At the v2-sregTM level, U-site W in hexagonal uranium sesquinitride (1 in 12) shows a N(E) within ~0.4 eV of E_F of 0.914 states/eV per atom, a degree of spin polarisation around E_F of 61.78 %, a net magnetic moment of the simulation cell (spin only) of 17.86 μ_B and a maximum site-projected spin moment of 1.857 μ_B. At the HSE06 level, Hf2ZrIrN(110) (space group Cmcm) (6.2 Å film) (remark: doubtful: it includes the strain energy of another functional's geometry) shows a γ_surf of 2.15 J/m2. At the r2SCAN+D3(BJ) level, a neutral Cu-on-Hf antisite in Cu2HfSe3 (space group P21/m) (24-atom cell) shows a mean outward displacement of first-shell atoms from the defect site of 0.006 Å and a largest host-atom relaxation distance of 0.207 Å. At the r2SCAN+SOC level, Ca-site Pb in CaYSc2Se4 (space group P2/m) (1 in 4) (remark: doubtful: it includes the strain energy of another functional's geometry) shows a substitutional energy of 4.22 eV. At the HSE06 level, neutral C at an interstitial site in La2YSb2 (space group P4/mbm) (30-atom cell, from the pure elements) (remark: doubtful: it includes the strain energy of another functional's geometry) shows a formation energy E_f of -0.47 eV. According to r2SCAN, Hg3CdSe2Te2 (space group Cm) has a volume per atom of 32.4 Å³/atom. According to r2SCAN, TiAlNb2C4(010) (space group C2/m) (7.7 Å film) has a WF of 4.20 eV. At the HISS level, neutral interstitial Ni in PdNiIn4 (space group Fmmm) (24-atom cell) shows a N(E) within ~0.4 eV of E_F of 0.310 states/eV per atom. At the OFR2 level, neutral interstitial Ir in Y3IrPdAgIn3 (space group P3) (27-atom cell, from the pure elements) (remark: doubtful: it includes the strain energy of another functional's geometry) shows a formation energy E_f of 1.10 eV. At the SCAN+rVV10 level, a neutral Au vacancy (4-fold site) in Ba2Au3Sn4Ge (space group P-4m2) (30-atom cell) shows a N(E) within ~0.4 eV of E_F of 0.390 states/eV per atom. According to vdW-DF3-opt2, TaAu5 (space group P-62m) (remark: doubtful: it includes the strain energy of another functional's geometry) has a ΔH_f of -0.04 eV per atom. According to HSE06, a (0001) film of HfTa2Nb2 (about 10 Å thick (on the ordered crystal's own axes), with Ti for the outermost Ta) (remark: doubtful) has a WF of 3.80 eV. According to SevenNet-0 (machine-learned potential), IrCoAl2(110) (space group P4/mmm) (6.2 Å film) has a γ_surf of 2.17 J/m2. At the r2SCAN+rVV10 level, Hf2NiAsP(10-10) (space group P6_3/mmc) (13.0 Å film) shows a WF of 3.96 eV. At the SevenNet-l3i5 (machine-learned potential) level, Mg5Zn7Ge6O24 (space group P1) shows a bulk modulus B of 104 GPa. At the PBEsol level, MnRhTe(110) (space group F-43m) (4.3 Å film) shows a nearest-neighbor distance averaged over all atoms of 2.451 Å, a film thickness t from the outermost nuclear positions of 2.631 Å and a shortest interatomic contact of 2.372 Å. According to PBEsol, Ni-site Zn in LaNiO3 (space group Imma) (1 in 8) has a N(E) within ~0.4 eV of E_F of 0.316 states/eV per atom, a degree of spin polarisation around E_F of -7.25 % and a maximum site-projected spin moment of 0.208 μ_B. At the r2SCAN+SOC level, La4RuCu3 (space group Pmm2) shows a volume per atom of 24.7 Å³/atom. According to PET-OMat-S (machine-learned potential), the (110) surface of Fe2NiP (space group I-4) (12.5 Å film) has a γ_surf of 1.54 J/m2. At the PBEsol level, the (001) facet of VOF (vanadium(III) oxyfluoride) (space group P4_12_12) (12.1 Å film) shows a γ_surf of 1.29 J/m2. According to LDA, InBi3SSeTe4 (space group Cm) has a ΔH_f of -0.24 eV per atom. At the r2SCAN+D3(BJ) level, S-site P (site 3 of 3) in ZrSn2S3Se3 (space group P3m1) (1 in 12) shows a net magnetic moment of the simulation cell (spin only) of 1 μ_B and a maximum site-projected spin moment of 0.415 μ_B. According to rev-vdW-DF2, LaPdGe2Si(100) (space group I4mm) (8.9 Å film) has a WF of 3.97 eV. At the PBEsol level, a neutral Cs vacancy (8-fold site) in Cs3CuF6 (space group P-1) (30-atom cell) shows a net magnetic moment of the simulation cell (spin only) of 5 μ_B and a maximum site-projected spin moment of 0.946 μ_B.